Compound; System; Functional; Remark; Result
non-crystalline SiO2 with 4.1 surface OH groups per square nanometer; reaction OH* + Hhfac → hfac* + H2O (Hhfac = hexafluoroacetylacetone (enol)), lateral cell area: 1.45 nm²; HSE06-D3(BJ)//r2SCAN+rVV10; "r2SCAN+rVV10 missed its lab check on barriers; one patch of a glass that a learned potential made; the slab has a lower form"; "barrier height measured from the adsorbed state 1.27 eV; apparent activation energy relative to the separated reactants 0.43 eV"
otherwise H-terminated Si(001)-(2×1); reaction SiH4(g) → SiH3* + H* (dissociative adsorption) at the two atoms of one dimer (bare Si and bare Si), 2.36 nm² slab cell; RPBE//r2SCAN+rVV10; r2SCAN+rVV10 missed its lab check on barriers; "ΔE‡ (from the adsorbed state) 0.27 eV; TS energy vs. separated reactants 0.34 eV; reverse activation energy 2.14 eV; overall kinetic barrier (largest cumulative energy climb between any state and a later one) 0.34 eV"